r²SCAN run on MoCr2Ni9 (P4/mmm) finished: average Bader volume of Mo = 12.6 Å^3, average Bader volume of Cr = 9.9 Å^3, average Bader volume of Ni = 11.4 Å^3
r²SCAN run on Rh5Pt7 (C2/m) finished: average Bader volume of Rh = 13.5 Å^3, average Bader volume of Pt = 15.6 Å^3
r²SCAN run on RaSr3Sn2 (Pmc2_1) finished: average Bader volume of Ra = 38.7 Å^3, average Bader volume of Sr = 24.8 Å^3, average Bader volume of Sn = 66.6 Å^3
r²SCAN run on CaBi(BO3)2 (R-3) finished: average Bader volume of Ca = 11.9 Å^3, average Bader volume of Bi = 15.4 Å^3, average Bader volume of B = 1.6 Å^3, average Bader volume of O = 15.2 Å^3
r²SCAN run on La2Cu7In3 (P2/m) finished: average Bader volume of La = 22.6 Å^3, average Bader volume of Cu = 15.6 Å^3, average Bader volume of In = 21.9 Å^3
r²SCAN run on Y2IrAuIn4 (Amm2) finished: average Bader volume of Y = 16.8 Å^3, average Bader volume of Ir = 27.0 Å^3, average Bader volume of Au = 26.8 Å^3, average Bader volume of In = 22.7 Å^3
r²SCAN run on V4W2Al3C3 (C2/c) finished: average Bader volume of V = 10.0 Å^3, average Bader volume of W = 17.8 Å^3, average Bader volume of Al = 14.3 Å^3, average Bader volume of C = 9.8 Å^3
r²SCAN+rVV10 run on HfP2S8 (C2/m) finished: average Bader volume of Hf = 12.4 Å^3, average Bader volume of P = 10.3 Å^3, average Bader volume of S = 28.8 Å^3
r²SCAN+rVV10 run on Sm(NH2SO3)3·H2O (P-1) finished: average Bader volume of Sm = 14.6 Å^3, average Bader volume of N = 15.8 Å^3, average Bader volume of H = 2.8 Å^3, average Bader volume of S = 3.8 Å^3, average Bader volume of O = 16.0 Å^3
r²SCAN run on Pd2CuIn (P4/mmm) finished: average Bader volume of Pd = 17.0 Å^3, average Bader volume of Cu = 12.3 Å^3, average Bader volume of In = 14.7 Å^3
r²SCAN run on Ti2Nb3Zn3 (Pmmm) finished: average Bader volume of Ti = 11.5 Å^3, average Bader volume of Nb = 18.3 Å^3, average Bader volume of Zn = 17.0 Å^3
r²SCAN run on Pd3Pt2Au (P4/mmm) finished: average Bader volume of Pd = 14.3 Å^3, average Bader volume of Pt = 16.4 Å^3, average Bader volume of Au = 17.0 Å^3